[RPBE//rev-vdW-DF2] surface reaction Ir(CH₂CHCH₂)₃(ads) + O(ads) → Ir(CH₂CHCH₂)₂(CH₂CCH₂)(ads) + OH(ads) on Ir(111) bearing 5.0 preadsorbed O per nm², periodic surface cell of 1.61 square nanometres: activation energy Ea (reference: reactants adsorbed separately) = 1.10 eV
[optB88-vdW//rev-vdW-DF2] reaction Rh(acac)(cod)* + O* → Rh(acac)* + cyclo[CH(O)CH2CH2CHCHCH2CH2CH]* on Rh(111) precovered with 5.1 O per nm², 1.57 nm² cell, acac: acetylacetonate, cod: 1,5-cyclooctadiene (remark: the same calculation in rev-vdW-DF2 missed its lab check on clean surfaces' barriers; the barrier may be far too high, as the path may not begin at the reactant's lowest pose; the path may rise further; only an estimate, as no saddle converged): activation energy Ea (reference: reactants adsorbed separately) = 3.01 eV
[r2SCAN+rVV10//rev-vdW-DF2] reaction Mo((CH3)3CN)2(N(CH3)2)2* + O* → Mo(CH3C(CH2)(CH3)N)((CH3)3CN)(N(CH3)2)2* + OH* on Mo(321) precovered with 7.8 O per nm², periodic surface cell of 1.67 square nanometres (remark: the same calculation in rev-vdW-DF2 missed its lab check on clean surfaces' barriers; the layer rearranges into a higher form than its reference, and a lower one may exist; it may split as it lands): activation energy Ea (reference: reactants adsorbed separately) = 1.40 eV
[optB88-vdW//rev-vdW-DF2] reaction Ru(acac)* + H* → Ru* + Hacac* on Al/Ru-terminated RuAl(110), Hacac: acetylacetone (enol), acac: acetylacetonate (remark: the same calculation in rev-vdW-DF2 missed its lab check; the saddle is only one stage's, and another may be higher; a much lower path may exist; DFT didn't follow the whole path): activation energy Ea (reference: reactants adsorbed separately) = 2.02 eV
[RPBE//rev-vdW-DF2] surface reaction RuOF₄(ads) + Zn(ads) → RuOF₃(ads) + ZnF(ads) on Ru(0001) bearing 15.7 preadsorbed Zn per nm², periodic surface cell of 1.02 square nanometres (remark: an adsorbed state may be short-lived; the path may rise further; the barrier may be too low, as DFT didn't follow the whole path; a lower minimum lies just before the saddle; only an estimate, as no saddle converged): activation energy Ea (reference: reactants adsorbed separately) = 0.12 eV